- the gas-phase reaction PMe2(SiH3) → PMe2 + SiH3: a collision-limit estimate on ωB97M-V//PBE0-D3(BJ) (remark: not checked against measurements) log10 of an upper bound on the high-pressure rate constant in s⁻¹ at 200 °C -13.7, log10 of an upper bound on the high-pressure rate constant in s⁻¹ at 300 °C -8.1, log10 of an upper bound on the high-pressure rate constant in s⁻¹ at 400 °C -4.3